Mg2HfZrO6 (space group #87) was studied in DFT (PBE) (remark: doubtful), where its hole eff. mass (directional harmonic avg.) equals 0.826 m₀.
LiPF6 (lithium hexafluorophosphate) (space group #148) was studied in DFT (PBE) (remark: doubtful), where its hole eff. mass (directional harmonic avg.) equals 8.961 m₀.